Simulation summary

Si(111):H (1 H per top Si) + 2.6 HF/nm², recoil ejection of SiF3 from the surface, kick along the outward normal to the group SiF3 as a whole, which has 1 Si-Si bond to the surface and whose Si lies 0.65 Å below the highest atom, 1.15 nm² cell at 0 K by DFT-r2SCAN (remark: Bader's method divides the host's own bonds unreliably) → initial Bader charge of the Si recoil atom 2.08 e, pre-recoil average Bader net charge of the silicon atoms bonded to it 0.86 e
Si0.5Ge0.5(100)(2×1) with one H at each end of every dimer, after taking up 3.3 × 10¹⁴ HCl/cm², recoil ejection of SiCl3 from the surface, kick along the outward normal to the group SiCl3 as a whole, which has 1 Si-Ge bond to the surface and whose Si lies 1.19 Å below the highest atom, 1.22 nm² cell at 0 K by DFT-r2SCAN (remark: Bader's method divides the host's own bonds unreliably) → initial Bader charge of the Si recoil atom 2.15 e, pre-recoil average Bader net charge of the germanium atoms bonded to it 0.15 e